{"formula": "tetragonal GaAlPSb", "sg": "P4̄m2", "case": "under 6 GPa", "xc": "LDA", "calculated band gap [eV]": 0.38}
{"formula": "trigonal Cd₃Mg₃Se₅Te", "sg": "P3m1", "xc": "HSE06", "calculated band gap [eV]": 1.80}
{"formula": "MgZn3Se2Te2", "sg": "P3m1", "case": "at 8 GPa", "xc": "LDA", "calculated band gap [eV]": 0.87}
{"formula": "rhombohedral LaPt₂Sn", "sg": "R3̄m", "case": "constrained to the LaPt₂Ga lattice", "xc": "HSE06", "calculated band gap [eV]": 0.00}
{"formula": "HfWSi", "sg": "P4/nmm", "xc": "r2SCAN-L", "calculated band gap [eV]": 0.00}
{"formula": "monoclinic Sr₂TaNbF₁₄", "sg": "Pm", "case": "biaxially strained by -1.5% in the (001) plane", "xc": "LDA", "calculated band gap [eV]": 4.79}
{"formula": "hexagonal BaCu₃B₂", "sg": "P6/mmm", "xc": "PBEsol", "calculated band gap [eV]": 0.00}
{"formula": "tetragonal AlBAs₂", "sg": "P4̄m2", "case": "uniaxially strained by +0.8% along [001]", "xc": "TPSSh", "calculated band gap [eV]": 1.23}
{"formula": "tetragonal V₃Zn", "sg": "P4/mmm", "case": "constrained to the V₃Al lattice", "xc": "r2SCAN+SOC", "calculated band gap [eV]": 0.00}
{"formula": "Ga2ZnGeO6", "sg": "R3", "xc": "HSE06", "calculated band gap [eV]": 4.36}
{"formula": "rhombohedral HgZn₄S₄Te", "sg": "R3m", "xc": "HSEsol+SOC", "calculated band gap [eV]": 0.44}
{"formula": "Hf3NbN4", "sg": "P-6m2", "xc": "HSE06", "calculated band gap [eV]": 0.00}
{"formula": "cubic Cs₃TeO₄F", "sg": "P4̄3m", "case": "biaxially strained by +1.5% in the (111) plane", "xc": "HSE06", "calculated band gap [eV]": 5.04}
{"formula": "tetragonal SiS₂", "sg": "I4̄2d", "case": "uniaxially strained by -0.5% along [100]", "xc": "LDA", "calculated band gap [eV]": 2.95}
{"formula": "tetragonal BaRhCoP₂", "sg": "I4̄m2", "case": "constrained to the BaRhCoAs₂ lattice", "xc": "PBEsol+DMFT", "calculated band gap [eV]": 0.00}
{"formula": "chalcopyrite CdSnAs₂", "case": "biaxially strained by +0.8% in the (110) plane", "xc": "LDA", "calculated band gap [eV]": 0.00, "experiment": "unstrained CdSnAs2 (chalcopyrite, I-42d): band gap = 0.26 eV"}
{"formula": "tetragonal CdGeP₂", "sg": "I4̄2d", "case": "constrained to the CdGeAs₂ lattice", "xc": "HISS+SOC", "calculated band gap [eV]": 1.22, "experiment": "unstrained CdGeP2 (I-42d): band gap = 1.8 eV"}
{"formula": "hexagonal HgO", "xc": "r2SCAN+D3(BJ)", "calculated band gap [eV]": 1.64, "experiment": "HgO (Pnma): band gap = 2.15 eV (300 K)"}
{"formula": "rhombohedral ZnIn₂SnO₆", "sg": "R3", "case": "uniaxial strain ∥ [0001]: +2.4%, transverse dimensions constant", "xc": "PBEsol", "calculated band gap [eV]": 1.09}
{"formula": "orthorhombic HfGeSi₂O₈", "sg": "Immm", "xc": "HSE06", "calculated band gap [eV]": 4.48}
{"formula": "rhombohedral LaHfAs₂", "sg": "R3̄m", "xc": "HSE06", "calculated band gap [eV]": 0.00}
{"formula": "monoclinic ZrNbVN₃", "sg": "Cm", "xc": "r2SCAN", "calculated band gap [eV]": 0.00}
{"formula": "SnHfSSe3", "sg": "P3m1", "xc": "sX-LDA", "calculated band gap [eV]": 0.64}
{"formula": "monoclinic CsKH₂S₂", "sg": "Pm", "case": "(100)-plane biaxial strain: +2%, cell clamped out of plane", "xc": "r2SCAN+SOC", "calculated band gap [eV]": 3.42}